Simulation summary

isolated W adatom on C11b-phase WSi2(112) with Si surface termination, top atoms rearranged into the most stable geometry found in the bulk-terminated surface cell by r²SCAN (remark: not checked against measurements; its lowest form is W on Si's site plus Si adatom; a lower path may exist; may depend on the cell's size; uses lower magnetic states in which it wasn't relaxed; this form of the face wouldn't be stable in equilibrium) => Vineyard prefactor for hopping across [11-1] 93 THz, abs(ν‡), imaginary mode at the transition state, across [11-1] 3.2 THz
the Si vacancy on Si-terminated C11b MoSi2(112), top atoms shifted to the lowest form found in the cut's own cell by r²SCAN (remark: not checked against measurements; may depend on the cell's size; this form of the face wouldn't be stable in equilibrium) => Vineyard prefactor for hopping across [11-1] 3.9 THz, abs(ν‡), imaginary mode at the transition state, across [11-1] 3.1 THz